Relaxed structures from a DFT study of these cases:
- S on Si's site with added H near the interface of HfO2/SiO2 on Si0.75Ge0.25(001) strained to Si
- S on Si's site near the interface of HfO2/SiO2 on Si0.75Ge0.25(001) strained to Si

They can include metastable forms and reference structures, such as a clean host or a free molecule. Learned potentials proposed many of the starting structures, and made any amorphous part.

A periodic cell (Ge22H4Hf33O130SSi99, charge +2), relaxed in HSE06:
289
Lattice="10.8885 0 0 0 10.8885 0 1.0626 -0.3853 38.1647" pbc="T T T"
O 2.845 2.766 0.145
Si 4.051 3.86 0.228
O 8.311 8.147 0.193
Si 9.481 9.272 0.205
Si 1.595 1.748 0.332
Si 2.001 7.065 0.283
Si 4.068 9.401 0.28
Si 7.206 6.986 0.404
Si 7.5 1.806 0.49
Si 9.134 3.571 0.497
Si 0.248 8.138 1.501
Ge 2.827 0.061 1.551
Si 8.52 0.058 1.634
Si 5.679 2.779 1.622
Si 3.074 5.514 1.631
Ge 5.582 8.184 1.629
Ge 8.299 5.391 1.742
Ge 0.059 2.753 1.767
Si 4.294 1.376 2.94
Ge 1.553 4.221 2.98
Si 9.811 6.792 2.956
Si 1.518 9.522 2.972
Ge 7.016 9.623 2.957
Si 6.916 4.096 3.145
Si 4.333 6.808 3.109
Si 9.763 1.294 3.178
Ge 2.922 2.742 4.342
Ge 8.399 8.166 4.33
Si 5.611 0.042 4.369
Si 8.35 2.718 4.425
Si 0.201 5.508 4.426
Si 2.912 8.201 4.365
Si 0.256 -0.045 4.467
Si 5.65 5.483 4.515
Si 6.976 1.368 5.738
Si 1.563 6.854 5.742
Si 1.583 1.372 5.794
Si 4.252 4.108 5.764
Si 9.742 4.1 5.775
Si 7.045 6.845 5.819
Si 4.284 9.547 5.762
Si 9.736 9.519 5.762
Si 2.958 0.041 7.148
Ge 8.351 0.006 7.121
Ge 5.605 2.718 7.116
Ge 2.904 5.478 7.143
Si 0.21 2.732 7.16
Si 8.419 5.485 7.153
Ge 11.063 8.145 7.153
Si 5.659 8.204 7.167
Si 9.729 1.363 8.516
Si 1.547 4.114 8.544
Ge 6.994 4.124 8.498
Si 4.301 6.82 8.527
Ge 1.557 9.57 8.521
Si 4.292 1.373 8.555
Si 9.723 6.803 8.591
Si 7.015 9.552 8.564
Si 5.649 0.03 9.928
Si 11.029 0.001 9.898
Ge 8.359 2.735 9.925
Si 2.941 2.756 9.888
Si 11.097 5.448 9.936
Si 5.666 5.49 9.914
Ge 2.952 8.177 9.93
Si 8.362 8.192 9.93
Si 1.553 1.371 11.136
Si 7.048 1.308 11.349
Si 9.717 4.109 11.273
Si 4.258 4.187 11.271
Si 1.567 6.801 11.301
Si 6.983 6.851 11.276
Si 4.354 9.549 11.283
Si 9.689 9.549 11.337
Si 2.934 0.059 12.443
Ge 11.05 2.637 12.538
Ge 8.335 5.479 12.649
S 5.685 2.747 12.732
Si 2.971 5.541 12.73
Ge 5.67 8.191 12.747
Si 11.099 8.177 12.663
Si 8.33 -0.041 12.834
Si 1.661 9.605 13.845
Ge 1.507 4.1 13.867
Ge 4.19 1.246 14.098
Si 9.777 1.304 14.068
Si 6.983 4.114 14.132
Si 9.733 6.856 14.063
Si 4.224 6.934 14.192
Ge 7.032 9.476 14.363
Si 2.59 2.594 15.249
Si 10.858 5.212 15.233
Si 0.562 0.168 15.284
Si 8.677 2.904 15.321
Si 3.242 8.78 15.367
Si 5.772 5.742 15.458
Si 5.092 10.364 15.456
Si 8.245 7.78 15.634
O 1.631 1.349 15.656
O 9.717 4.111 15.711
O 7.099 6.627 15.783
H 0.736 5.778 16.355
O 8.124 2.166 16.645
O 3.025 3.338 16.592
O 11.198 10.256 16.677
H 5.313 -0.006 16.831
O 2.45 8.657 16.806
O 5.089 5.408 16.875
O 8.857 8.029 17.117
Si 1.256 9.371 17.69
O 6.448 3.544 17.984
O 10.026 5.902 18.147
Si 7.826 2.708 18.164
Si 2.56 3.386 18.16
O 1.041 3.983 18.226
Si 5.303 4.641 18.296
O 11.186 8.251 18.328
Si 9.763 7.482 18.379
O 9.203 3.468 18.582
O 2.643 1.893 18.723
O 3.812 4.213 18.791
Si 10.473 4.484 18.827
O 1.948 10.272 18.819
O 7.409 1.506 19.117
O 5.956 5.556 19.441
Si 2.046 0.756 19.702
O 8.994 7.743 19.786
O 11.43 1.256 20.047
O 6.639 10.071 20.124
Si 7.504 0.539 20.413
O 10.684 4.712 20.382
O 9.105 0.27 20.56
O 2.922 0.575 21.023
Si 6.379 5.191 20.977
Si 10.358 1.027 21.217
O 7.812 4.515 21.219
Si 9.18 7.99 21.394
Hf 5.975 8.808 21.483
O 5.26 4.173 21.584
O 6.381 6.669 21.651
O 10.361 8.938 21.734
O 7.058 1.198 21.8
O 3.227 5.758 21.822
O 10.009 2.413 22.046
Hf 9.684 4.455 22.023
O 4.131 8.221 21.984
O 9.29 6.572 22.22
O 7.846 8.576 22.205
O 2.851 3.141 22.324
O 1.541 7.705 22.302
Si 3.871 4.374 22.356
O 10.995 0.268 22.494
Si 3.004 7.194 22.519
O 5.374 10.275 22.745
Hf 3.136 1.036 22.955
O 11.265 4.805 23.306
Hf 0.683 9.23 23.285
O 2.575 9.956 23.434
Hf 7.565 6.655 23.502
Hf 6.566 0.85 23.703
O 4.884 1.948 23.744
O 1.567 1.816 23.865
O 3.824 4.611 24.005
O 6.459 5.024 23.974
Hf 10.421 1.537 24.123
O 8.842 4.868 24.096
O 8.391 1.99 24.158
O 3.343 7.227 24.19
O 5.863 7.627 24.186
Hf 1.83 3.828 24.338
Hf 4.42 9.208 24.306
O 11.451 7.825 24.814
Hf 10.415 6.031 24.899
O 8.725 7.445 24.947
O 10.631 10.607 24.896
Hf 5.027 5.925 25.144
O 6.206 10.158 25.058
O 3.696 0.331 25.215
Hf 7.479 3.612 25.176
O 10.994 3.065 25.415
O 1.368 5.483 25.613
O 6.565 1.68 25.693
Hf 4.527 2.193 25.88
O 2.7 3.003 26.046
O 5.568 4.013 26.077
Hf 2.142 7.316 26.172
O 3.696 8.775 26.192
O 6.689 6.266 26.476
O 3.743 6.03 26.663
O 8.596 9.766 26.683
O 9.778 5.992 26.769
Hf 6.812 -0.253 26.926
O 1.445 0.773 27.016
Hf 8.29 7.582 26.951
O 1.267 9.117 27.032
Hf 10.514 10.426 26.953
O 7.972 3.752 27.067
Hf 3.002 10.47 27.078
O 9.918 1.456 27.198
Hf 0.923 2.709 27.323
O 4.679 0.888 27.504
O 6.502 8.809 27.723
Hf 6.499 4.918 28.054
O 1.927 6.894 28.224
O 9.963 7.928 28.184
O 7.25 1.134 28.344
O 10.373 3.909 28.363
Hf 8.86 2.494 28.539
O 2.234 3.776 28.478
O 4.901 3.666 28.611
Hf 3.365 5.464 28.648
O 8.012 6.172 28.703
Hf 9.944 5.853 28.91
O 5.206 6.387 29.002
O 2.756 9.712 29.032
O 10.611 10.324 29.029
Hf 0.82 8.506 29.136
Hf 5.587 1.879 29.36
O 0.911 1.863 29.52
O 7.286 3.463 29.568
Hf 5.765 8.323 29.554
O 5.393 10.468 29.798
O 3.725 1.5 30.062
O 11.054 6.932 30.276
O 9.253 1.864 30.428
Hf 2.348 2.961 30.361
O 2.888 5.098 30.534
O 7.375 8.209 30.542
Hf 10.883 0.479 30.742
Hf 3.602 10.356 30.678
O 9.534 4.639 30.921
O 0.895 9.352 31.043
O 4.406 8.472 31.058
O 5.851 2.484 31.406
Hf 7.92 3.231 31.556
O 1.941 0.841 31.764
O 1.06 3.681 31.824
Si 10.58 4.487 32.129
Si 7.709 8.405 32.106
O 3.507 3.382 32.222
O 7.071 4.912 32.254
Hf 11.154 7.855 32.294
O 9.876 0.091 32.44
O 2.394 7.207 32.423
O 9.167 7.845 32.374
O 7.459 9.949 32.488
Hf 2.513 5.182 32.609
Si 4.824 2.591 32.67
O 7.814 1.706 32.81
O 11.236 5.804 32.778
O 6.503 7.585 32.922
O 3.214 9.835 32.861
Si 8.408 0.242 33.086
Si 2.74 0.467 33.148
O 4.245 1.119 33.055
O 4.729 5.946 33.109
Hf 4.055 7.947 33.116
O 9.779 3.575 33.245
Si 6.376 5.936 33.251
O 5.423 3.303 34.014
O 11.196 8.696 34.101
O 1.921 0.777 34.47
O 2.432 5.189 34.579
O 8.268 0.055 34.714
O 7.186 5.839 34.67
Si 9.985 3.421 34.894
O 3.422 7.601 34.985
O 11.508 2.874 35.26
O 8.805 2.487 35.45
O 9.269 7.449 35.432
O 3.487 2.519 35.523
Si 5.11 2.775 35.531
O 9.629 4.891 35.452
Si 10.766 8.118 35.526
Si 1.954 1.945 35.593
Si 8.489 6.046 35.618
Si 2.446 6.44 35.59
Si 7.808 1.229 35.712
O 6.198 1.558 35.677
O 11.836 6.975 35.917
O 5.441 3.76 36.801
O 10.81 9.193 36.787
O 1.864 1.248 37.062
O 2.858 5.862 37.069
O 7.871 5.98 37.127
O 8.106 0.767 37.231
H 5.789 9.594 37.248
H 10.708 3.641 37.359
O 4.006 7.93 37.996

A periodic cell (Ge22H4Hf33O130SSi99, charge +2), relaxed in HSE06:
289
Lattice="10.8885 0 0 0 10.8885 0 1.0626 -0.3853 38.1647" pbc="T T T"
O 2.841 2.767 0.148
Si 4.049 3.859 0.23
O 8.309 8.145 0.196
Si 9.48 9.27 0.207
Si 1.593 1.747 0.333
Si 1.998 7.064 0.285
Si 4.066 9.4 0.282
Si 7.204 6.985 0.405
Si 7.497 1.804 0.492
Si 9.132 3.569 0.498
Si 0.246 8.136 1.503
Ge 2.824 0.061 1.551
Si 8.517 0.056 1.636
Si 5.676 2.776 1.623
Si 3.072 5.513 1.634
Ge 5.58 8.182 1.63
Ge 8.296 5.388 1.743
Ge 0.057 2.751 1.769
Si 4.29 1.375 2.943
Ge 1.55 4.219 2.982
Si 9.807 6.79 2.958
Si 1.516 9.521 2.971
Ge 7.013 9.62 2.959
Si 6.912 4.095 3.145
Si 4.33 6.808 3.11
Si 9.76 1.292 3.18
Ge 2.917 2.74 4.345
Ge 8.396 8.163 4.333
Si 5.608 0.039 4.37
Si 8.345 2.716 4.426
Si 0.196 5.506 4.428
Si 2.909 8.201 4.365
Si 5.646 5.481 4.516
Si 0.254 10.841 4.468
Si 6.972 1.365 5.739
Si 1.558 6.856 5.74
Si 1.578 1.37 5.798
Si 4.248 4.106 5.765
Si 9.735 4.098 5.776
Si 7.041 6.841 5.821
Si 4.281 9.546 5.765
Si 9.735 9.517 5.763
Ge 8.348 0.003 7.12
Ge 5.601 2.716 7.117
Ge 2.898 5.479 7.139
Si 2.956 0.039 7.151
Si 0.199 2.728 7.162
Si 8.414 5.481 7.157
Ge 11.061 8.144 7.156
Si 5.656 8.201 7.168
Si 9.717 1.36 8.523
Si 1.534 4.121 8.534
Ge 6.988 4.12 8.502
Si 4.291 6.82 8.527
Ge 1.554 9.57 8.524
Si 4.289 1.372 8.56
Si 9.719 6.803 8.591
Si 7.015 9.547 8.563
Si 5.652 0.025 9.927
Si 11.022 -0.002 9.899
Ge 8.345 2.731 9.939
Si 2.926 2.762 9.876
Si 11.088 5.446 9.938
Si 5.661 5.489 9.915
Ge 2.948 8.176 9.935
Si 8.359 8.187 9.934
Si 1.53 1.392 11.123
Si 4.212 4.216 11.248
Si 9.707 4.109 11.278
Si 1.56 6.798 11.301
Si 6.98 6.844 11.281
Si 4.368 9.536 11.277
Si 9.69 9.542 11.34
Si 7.05 1.284 11.367
Ge 2.955 0.097 12.466
Ge 11.044 2.649 12.542
Si 2.959 5.549 12.743
Ge 8.32 5.464 12.658
Ge 5.678 8.189 12.749
Si 11.094 8.166 12.665
Si 8.344 -0.053 12.845
S 5.668 2.693 12.792
Ge 1.523 4.081 13.882
Si 1.648 9.585 13.86
Si 4.257 1.294 14.077
Si 9.789 1.303 14.075
Si 9.729 6.84 14.065
Si 6.98 4.098 14.161
Si 4.229 6.943 14.197
Ge 7.028 9.48 14.369
Si 2.647 2.562 15.231
Si 10.869 5.202 15.238
Si 0.577 0.164 15.292
Si 8.688 2.897 15.335
Si 3.248 8.796 15.369
Si 5.081 10.418 15.42
Si 5.77 5.741 15.466
O 1.679 1.32 15.632
Si 8.245 7.776 15.638
O 9.729 4.102 15.723
O 7.101 6.621 15.787
H 0.742 5.786 16.354
O 3.045 3.317 16.584
O 8.139 2.152 16.657
O 11.211 10.272 16.696
H 5.314 0.025 16.803
O 2.47 8.673 16.816
O 5.085 5.415 16.884
O 8.864 8.022 17.119
Si 1.268 9.374 17.699
O 6.459 3.549 17.972
Si 2.57 3.372 18.147
O 10.039 5.897 18.15
Si 7.833 2.707 18.169
O 1.051 3.973 18.216
Si 5.307 4.636 18.297
O 11.197 8.245 18.322
Si 9.775 7.477 18.379
O 9.212 3.466 18.587
O 2.648 1.881 18.717
O 3.818 4.199 18.788
Si 10.486 4.477 18.826
O 1.953 10.263 18.843
O 7.405 1.515 19.13
O 5.959 5.547 19.445
Si 2.054 0.755 19.71
O 9.006 7.74 19.785
O 11.441 1.262 20.056
O 6.647 10.072 20.129
Si 7.51 0.541 20.419
O 10.699 4.703 20.381
O 9.113 0.275 20.557
O 2.933 0.582 21.031
Si 6.385 5.188 20.982
Si 10.365 1.029 21.221
O 7.82 4.516 21.223
Si 9.189 7.989 21.393
Hf 5.982 8.808 21.486
O 5.267 4.17 21.591
O 6.387 6.667 21.652
O 10.369 8.939 21.735
O 7.069 1.196 21.809
O 3.236 5.759 21.826
Hf 9.695 4.457 22.021
O 4.138 8.223 21.989
O 10.014 2.414 22.052
O 9.299 6.572 22.22
O 7.854 8.574 22.204
O 2.857 3.143 22.332
O 1.548 7.705 22.305
Si 3.878 4.375 22.362
O 10.997 0.268 22.499
Si 3.011 7.194 22.522
O 5.383 10.275 22.749
Hf 3.143 1.037 22.963
O 11.272 4.806 23.309
Hf 0.689 9.23 23.288
O 2.581 9.957 23.438
Hf 7.572 6.654 23.502
Hf 6.573 0.849 23.71
O 4.892 1.95 23.75
O 1.571 1.816 23.869
O 3.83 4.612 24.01
O 6.466 5.025 23.978
Hf 10.426 1.537 24.127
O 8.849 4.867 24.097
O 8.397 1.99 24.165
O 3.349 7.227 24.193
O 5.871 7.627 24.187
Hf 1.836 3.829 24.341
Hf 4.426 9.207 24.308
O 11.457 7.825 24.817
Hf 10.421 6.031 24.902
O 8.73 7.444 24.948
O 10.636 10.607 24.899
Hf 5.034 5.927 25.148
O 6.21 10.157 25.064
O 3.701 0.333 25.218
Hf 7.486 3.613 25.179
O 10.999 3.067 25.419
O 1.373 5.483 25.616
O 6.571 1.68 25.7
Hf 4.534 2.195 25.885
O 2.706 3.003 26.049
O 5.575 4.014 26.08
Hf 2.148 7.316 26.175
O 3.701 8.776 26.195
O 6.694 6.267 26.48
O 3.749 6.031 26.666
O 8.601 9.765 26.686
O 9.783 5.992 26.772
Hf 6.817 -0.253 26.931
O 1.449 0.773 27.019
Hf 8.295 7.581 26.952
O 1.272 9.117 27.034
Hf 10.518 10.426 26.956
O 7.977 3.753 27.071
Hf 3.007 10.471 27.08
O 9.922 1.456 27.2
Hf 0.928 2.709 27.325
O 4.684 0.888 27.509
O 6.507 8.808 27.727
Hf 6.504 4.918 28.057
O 1.931 6.894 28.227
O 9.968 7.928 28.187
O 7.255 1.133 28.349
O 10.378 3.909 28.366
Hf 8.865 2.494 28.542
O 2.239 3.776 28.481
O 4.905 3.665 28.612
Hf 3.369 5.464 28.65
O 8.017 6.172 28.706
Hf 9.949 5.853 28.913
O 5.21 6.386 29.005
O 2.761 9.712 29.034
O 10.615 10.323 29.032
Hf 0.825 8.506 29.138
Hf 5.591 1.878 29.363
O 0.915 1.862 29.522
O 7.29 3.462 29.57
Hf 5.769 8.322 29.557
O 5.396 10.467 29.802
O 3.729 1.5 30.065
O 11.058 6.932 30.279
O 9.258 1.864 30.432
Hf 2.352 2.961 30.364
O 2.892 5.098 30.536
O 7.378 8.207 30.544
Hf 10.886 0.479 30.744
Hf 3.605 10.356 30.68
O 9.537 4.639 30.923
O 0.899 9.352 31.046
O 4.409 8.471 31.061
O 5.854 2.483 31.409
Hf 7.924 3.23 31.558
O 1.944 0.841 31.766
O 1.063 3.681 31.826
Si 10.583 4.487 32.132
Si 7.712 8.405 32.108
O 3.509 3.382 32.224
O 7.074 4.912 32.255
Hf 11.157 7.855 32.296
O 9.879 0.09 32.443
O 2.397 7.207 32.426
O 9.17 7.844 32.377
O 7.461 9.948 32.49
Hf 2.516 5.181 32.611
Si 4.827 2.591 32.672
O 7.817 1.706 32.813
O 11.239 5.804 32.78
O 6.506 7.584 32.924
O 3.217 9.835 32.864
Si 8.411 0.242 33.087
O 4.248 1.119 33.059
O 4.731 5.945 33.11
Hf 4.058 7.947 33.118
Si 2.743 0.467 33.151
O 9.781 3.575 33.247
Si 6.378 5.935 33.253
O 5.424 3.304 34.016
O 11.198 8.696 34.104
O 1.922 0.777 34.472
O 2.434 5.188 34.581
O 8.269 0.054 34.715
O 7.187 5.838 34.672
Si 9.986 3.42 34.895
O 3.425 7.6 34.988
O 11.509 2.874 35.262
O 9.271 7.447 35.435
O 3.488 2.518 35.525
O 8.806 2.486 35.452
Si 5.111 2.775 35.532
O 9.63 4.89 35.454
Si 10.767 8.117 35.528
Si 1.955 1.945 35.594
Si 8.49 6.045 35.62
Si 2.448 6.439 35.592
Si 7.809 1.228 35.713
O 6.199 1.557 35.679
O 11.838 6.974 35.919
O 5.441 3.759 36.804
O 10.81 9.191 36.79
O 1.863 1.248 37.063
O 2.859 5.86 37.071
O 7.871 5.979 37.129
O 8.106 0.765 37.232
H 5.786 9.592 37.25
H 10.707 3.637 37.36
O 4.002 7.929 38

A periodic cell (Ge22H4Hf33O130SSi99, charge +1, net moment 1 μB), relaxed in HSE06:
289
Lattice="10.8885 0 0 0 10.8885 0 1.0626 -0.3853 38.1647" pbc="T T T"
O 2.825 2.784 0.119
Si 4.031 3.877 0.227
O 8.295 8.159 0.167
Si 9.464 9.285 0.205
Si 1.582 1.761 0.335
Si 1.985 7.082 0.291
Si 4.052 9.413 0.285
Si 7.191 7 0.406
Si 7.483 1.82 0.498
Si 9.118 3.584 0.502
Si 0.23 8.156 1.502
Ge 2.812 0.077 1.554
Si 8.502 0.068 1.636
Si 5.657 2.799 1.613
Si 3.055 5.528 1.635
Ge 5.568 8.197 1.631
Ge 8.285 5.407 1.743
Ge 10.935 2.767 1.769
Si 4.277 1.403 2.938
Ge 1.537 4.235 2.987
Si 9.794 6.81 2.959
Si 1.498 9.54 2.973
Ge 7 9.635 2.964
Si 6.889 4.114 3.138
Si 4.315 6.824 3.112
Si 9.746 1.308 3.179
Ge 8.384 8.179 4.34
Si 5.598 0.071 4.361
Si 8.32 2.732 4.415
Ge 2.906 2.759 4.352
Si 0.181 5.526 4.427
Si 2.892 8.221 4.364
Si 0.239 -0.029 4.473
Si 5.63 5.499 4.519
Si 6.963 1.383 5.748
Si 1.547 6.87 5.743
Si 4.264 9.589 5.745
Si 1.56 1.391 5.803
Si 4.238 4.123 5.776
Si 9.7 4.118 5.757
Si 7.021 6.864 5.824
Si 9.721 9.534 5.772
Ge 8.34 0.02 7.139
Ge 5.594 2.732 7.13
Si 11.045 2.752 7.138
Ge 2.885 5.497 7.147
Si 5.639 8.258 7.141
Si 2.948 0.067 7.156
Si 8.391 5.492 7.158
Ge 11.05 8.16 7.161
Si 9.711 1.383 8.538
Si 1.495 4.117 8.506
Ge 6.974 4.138 8.523
Si 4.298 6.877 8.486
Ge 1.548 9.59 8.525
Si 4.276 1.395 8.578
Si 9.701 6.812 8.589
Si 6.992 9.571 8.58
Si 2.891 2.803 9.847
Si 11.031 0.019 9.914
Si 5.617 5.541 9.866
Si 11.08 5.458 9.927
Ge 2.942 8.191 9.928
Si 8.343 8.193 9.939
Si 5.653 0.061 9.963
Ge 8.325 2.728 9.963
Si 1.58 1.382 11.143
Si 4.142 4.301 11.137
Si 9.719 4.106 11.272
Si 1.535 6.828 11.296
Si 6.966 6.828 11.271
Si 9.692 9.543 11.339
Si 4.353 9.553 11.287
Si 7.065 1.286 11.443
Si 2.971 0.077 12.471
Ge 11.063 2.638 12.539
Ge 8.318 5.443 12.656
Si 2.944 5.567 12.666
Ge 5.668 8.176 12.744
Si 11.088 8.184 12.662
Si 8.365 -0.075 12.848
S 5.845 2.56 12.933
Ge 1.565 4.082 13.847
Si 1.691 9.587 13.842
Ge 4.289 1.204 14.148
Si 9.808 1.287 14.07
Si 9.748 6.812 14.056
Si 7.049 4.034 14.188
Si 4.228 6.879 14.168
Ge 7.05 9.442 14.363
Si 2.651 2.563 15.228
Si 10.928 5.191 15.227
Si 0.602 0.159 15.273
Si 8.762 2.901 15.357
Si 5.799 5.687 15.433
Si 3.26 8.719 15.361
Si 5.105 10.286 15.487
Si 8.257 7.741 15.618
O 1.658 1.349 15.658
O 9.836 4.07 15.778
O 7.102 6.6 15.79
H 0.795 5.808 16.332
O 3.044 3.328 16.584
O 8.209 2.143 16.682
O 11.23 10.257 16.679
O 2.456 8.614 16.806
H 5.326 -0.129 16.879
O 5.106 5.38 16.864
O 8.863 8 17.115
Si 1.276 9.353 17.676
O 6.494 3.537 17.985
Si 2.59 3.366 18.144
Si 7.869 2.7 18.173
O 1.076 3.973 18.25
O 10.057 5.894 18.16
Si 5.33 4.621 18.276
O 11.19 8.256 18.34
Si 9.777 7.473 18.368
O 9.233 3.463 18.636
O 2.663 1.873 18.716
O 3.848 4.177 18.791
Si 10.508 4.479 18.832
O 1.973 10.245 18.822
O 7.43 1.508 19.137
O 5.968 5.538 19.436
Si 2.063 0.735 19.685
O 9.007 7.728 19.786
O 0.559 1.238 20.042
O 6.653 10.067 20.13
Si 7.521 0.533 20.417
O 10.715 4.717 20.394
O 9.119 0.254 20.575
O 2.931 0.567 21.021
Si 6.382 5.18 20.97
Si 10.379 1.016 21.211
O 7.818 4.514 21.238
Si 9.189 7.977 21.388
Hf 5.985 8.797 21.473
O 5.267 4.163 21.589
O 6.377 6.657 21.65
O 7.074 1.188 21.808
O 3.235 5.754 21.826
O 10.358 8.933 21.751
O 10.024 2.402 22.045
Hf 9.698 4.449 22.009
O 4.14 8.22 22.009
O 9.302 6.564 22.226
O 7.849 8.557 22.201
O 2.852 3.138 22.325
O 1.548 7.699 22.306
Si 3.877 4.367 22.355
O 11.02 0.264 22.493
Si 3.009 7.187 22.525
O 5.391 10.262 22.743
Hf 3.137 1.03 22.944
O 11.269 4.798 23.312
Hf 0.69 9.226 23.287
O 2.583 9.952 23.438
Hf 7.569 6.639 23.493
Hf 6.572 0.841 23.701
O 4.887 1.937 23.739
O 1.575 1.813 23.87
O 3.829 4.601 24.007
O 6.462 5.012 23.98
Hf 10.428 1.534 24.114
O 8.846 4.861 24.102
O 8.398 1.984 24.162
O 3.344 7.215 24.196
O 5.869 7.613 24.191
Hf 1.835 3.823 24.339
Hf 4.428 9.197 24.297
O 11.454 7.821 24.817
Hf 10.416 6.027 24.896
O 8.722 7.437 24.944
O 10.632 10.605 24.894
Hf 5.031 5.917 25.147
O 6.209 10.15 25.06
O 3.701 0.327 25.22
Hf 7.486 3.606 25.176
O 10.998 3.057 25.416
O 1.368 5.478 25.616
O 6.568 1.674 25.692
Hf 4.529 2.187 25.873
O 2.704 3 26.05
O 5.573 4.005 26.083
Hf 2.145 7.311 26.173
O 3.697 8.77 26.189
O 6.688 6.265 26.482
O 3.745 6.024 26.665
O 8.598 9.762 26.682
O 9.778 5.991 26.768
Hf 6.814 -0.253 26.925
Hf 8.291 7.577 26.947
O 1.447 0.768 27.016
O 1.269 9.115 27.032
Hf 10.516 10.423 26.951
O 7.974 3.751 27.069
Hf 3.006 10.466 27.074
O 9.919 1.452 27.202
Hf 0.925 2.705 27.323
O 4.681 0.889 27.505
O 6.499 8.812 27.724
Hf 6.5 4.916 28.055
O 1.931 6.894 28.225
O 9.964 7.927 28.181
O 7.25 1.134 28.346
O 10.375 3.909 28.361
Hf 8.862 2.493 28.54
O 2.233 3.776 28.479
O 4.9 3.672 28.619
Hf 3.367 5.461 28.651
O 8.014 6.171 28.703
Hf 9.946 5.852 28.909
O 5.207 6.389 29.004
O 2.759 9.712 29.032
O 10.611 10.322 29.029
Hf 0.821 8.505 29.136
Hf 5.585 1.878 29.362
O 0.91 1.862 29.518
O 7.287 3.462 29.567
Hf 5.76 8.326 29.554
O 5.392 10.475 29.803
O 3.722 1.503 30.059
O 11.055 6.932 30.273
O 9.255 1.866 30.429
Hf 2.344 2.963 30.363
O 2.884 5.099 30.534
O 7.371 8.212 30.538
Hf 10.881 0.479 30.742
Hf 3.599 10.36 30.68
O 9.532 4.643 30.914
O 0.892 9.353 31.043
O 4.402 8.476 31.056
O 5.845 2.489 31.404
Hf 7.918 3.235 31.557
O 1.936 0.843 31.76
O 1.054 3.682 31.823
Si 10.574 4.49 32.127
Si 7.705 8.405 32.103
O 3.5 3.382 32.221
O 7.065 4.917 32.247
Hf 11.151 7.858 32.298
O 9.87 0.093 32.439
O 2.39 7.209 32.421
O 9.163 7.842 32.364
O 7.457 9.948 32.487
Hf 2.508 5.183 32.614
Si 4.819 2.594 32.67
O 7.806 1.704 32.799
O 11.232 5.806 32.775
O 6.498 7.586 32.916
O 3.206 9.837 32.859
O 4.241 1.117 33.044
Si 8.403 0.244 33.087
Si 2.734 0.47 33.148
O 4.723 5.948 33.104
Hf 4.049 7.949 33.119
O 9.765 3.581 33.237
Si 6.371 5.937 33.25
O 5.417 3.307 34.01
O 11.183 8.707 34.096
O 1.911 0.781 34.465
O 2.429 5.198 34.579
O 8.256 0.063 34.712
O 7.179 5.841 34.665
Si 9.974 3.427 34.892
O 3.413 7.607 34.98
O 11.498 2.879 35.244
O 8.789 2.495 35.434
O 9.62 4.9 35.441
O 9.257 7.456 35.416
O 3.476 2.525 35.503
Si 5.099 2.785 35.532
Si 10.752 8.129 35.525
Si 1.944 1.95 35.592
Si 8.479 6.053 35.62
Si 2.436 6.448 35.595
Si 7.796 1.237 35.715
O 6.186 1.565 35.67
O 11.823 6.981 35.897
O 5.426 3.775 36.791
O 10.799 9.202 36.78
O 1.853 1.256 37.055
O 2.842 5.877 37.07
O 7.86 5.99 37.123
O 8.1 0.78 37.229
H 5.769 9.605 37.249
H 10.681 3.639 37.353
O 3.991 7.941 37.989
